Calculated properties

Task: estimate the r2SCAN+rVV10//rev-vdW-DF2 result for solid C8H22Cl2N2Si3 (SMILES C[Si](C)(C)N1CCN([Si](C)(C)C)[Si]1(Cl)Cl) (molecular crystal, space group Pbcn, 4 formula units per primitive cell) (remark: the same calculation in rev-vdW-DF2 missed its lab check on differences between like compounds).
Answer: static sublimation energy (no vibrations) 107.1 kJ/mol and sublimation enthalpy at 298 K (estimated as the static energy minus 2RT) 102.1 kJ/mol

Task: estimate the rev-vdW-DF2 result for the sublimation Cu4(hmds)4(s) → Cu4(hmds)4(g) (molecular crystal, space group P2/c, 2 formula units per primitive cell) (remark: this method missed its lab check on differences between like compounds; this functional's sublimation energies depend on the pseudopotentials).
Answer: static sublimation energy (no vibrations) 185.1 kJ/mol, sublimation enthalpy at 298 K (estimated as the static energy minus 2RT) 180.2 kJ/mol, energy to separate the crystal into unrelaxed molecules 191.4 kJ/mol and energy change of a free molecule on relaxing from its shape in the crystal -6.3 kJ/mol

Q: What does r2SCAN+rVV10//rev-vdW-DF2 give for the sublimation 1/2 Ag2(thd)2(PEt3)2(s) → AgC17H34O2P(g) (molecular crystal, space group P-1, 2 formula units per primitive cell) (remark: the same calculation in rev-vdW-DF2 missed its lab check on differences between like compounds)?
A: The static sublimation energy (no vibrations) is 155.8 kJ/mol and the sublimation enthalpy at 298 K (estimated as the static energy minus 2RT) is 150.9 kJ/mol.

Task: estimate the r2SCAN+rVV10//rev-vdW-DF2 result for solid Mn(C14H23)2 (C14H23 has SMILES CC(C)c1cc(C(C)C)c(C(C)C)[cH-]1) (molecular crystal, space group P-1, 1 formula unit per primitive cell) (remark: the same calculation in rev-vdW-DF2 missed its lab check on differences between like compounds).
Answer: static sublimation energy (no vibrations) 154.2 kJ/mol and sublimation enthalpy at 298 K (estimated as the static energy minus 2RT) 149.2 kJ/mol